beta-MoSi2 in P6222, Ir substituting for Mo, 1 in 9 by r2SCAN meta-GGA -> lattice constant a 4.582 Å, cell parameter along the c axis 6.592 Å, mean dopant-site bond length (CN = 10) 2.633 Å, volume change per atom 0.517 %
SrSc4Zn5, (110)-cut slab, ≈7-Å-thick layer, indices in the ordered crystal's lattice basis by DFT-LDA -> computed bandgap energy 0.00 eV
CaZn in R-3m, (11-20) surface, 4.3 Å film by HSE06 hybrid DFT -> work function φ 2.97 eV
K2PuCl6 in C2/m by DFT (PBEsol) -> magnetic moment per atom 0.44 μB per atom
FeSb2O6 in P4_2/mnm by DFT (PBEsol) -> DOS within ~0.4 eV of E_F 0.228 states/eV per atom, spin polarization around the Fermi energy -82.75 %, largest atomic spin magnetic moment 3.577 μ_B
Ag2GeTe3 in Cm, neutral Ag-on-Ge antisite defect, cell size N_atoms = 30 by DFT (PBEsol) -> DOS within ~0.4 eV of E_F 0.389 states/eV per atom
Sc7Te in Cmcm, Se substituting for Te, 1 out of 4 by HSE06 hybrid DFT -> DOS within ~0.4 eV of E_F 0.853 states/eV per atom
SiS2 (silicon disulfide) in P2_1/c, In substituting for Si, doped with 25% indium by PBEsol+SOC -> total spin magnetic moment of the cell 0.999 μ_B, largest atomic spin magnetic moment 0.277 μ_B, maximum on-site orbital magnetic moment (absolute value) 0.002 μ_B
Mn2SSe2 in R-3m by DFT-LDA -> DOS within ~0.2 eV of E_F 0.747 states/eV per atom, spin polarization around the Fermi energy 0.96 %, polycrystalline shear modulus in the Voigt-Reuss-Hill approximation 29.00 GPa, E_Hill 74.21 GPa, elastic stiffness constant C11 121.7 GPa, elastic stiffness constant C12 46.81 GPa
B1 lead sulphide by HSE06 hybrid DFT -> computed largest E_g near the Fermi energy 0.907 eV, computed energy gap between occupied and unoccupied states 0.907 eV [lab value: band gap = 0.41 eV (cubic, 298 K)]
pyrite-type platinum diphosphide, neutral vacant P site, cell size N_atoms = 24 by DFT (PBEsol) (remark: doubtful: the moment doesn't fit the electron count, so bands are partly filled on this k-mesh) -> total spin magnetic moment of the cell 0.726 μ_B, largest atomic spin magnetic moment 0.111 μ_B
full-Heusler Co2FeAl, Pb substituting for Co, 1 out of 16 by DFT (PBEsol) (remark: doubtful) -> total spin magnetic moment of the cell 39.83 μ_B